Simulation summary

a-InGaZnO₄ cooled at a rate of 3 × 10¹² K/s, Ga atom (neighbours O at 1.82, 1.85 and 1.94 Å; nearest metal Zn at 2.84 Å; 1.83 Å from the defect) with the most spin in its sphere at an O vacancy holding one H (charge 0; as H on metal; the missing O was bonded to 1 In, 1 Ga and 2 Zn; nearest metals Ga at 1.8 Å, Zn at 2.1 Å, In at 2.4 Å, Zn at 2.5 Å and Ga at 3.5 Å) by r2SCAN (remark: not checked against measurements; a learned potential made the glass; it may ionize in a larger cell; this method's Ga and In couplings were 30 to 70% too small in two measured radicals; the isotropic part lacks core polarization; this form is never the stable one in HSE06) => Ga-69 isotropic HFCC 1575 MHz, ⁶⁹Ga hyperfine tensor principal component with the smallest absolute value 1511 MHz, ⁶⁹Ga hyperfine coupling Ayy (intermediate-magnitude principal value) 1513 MHz, ⁶⁹Ga hyperfine coupling Azz (largest-magnitude principal value) 1702 MHz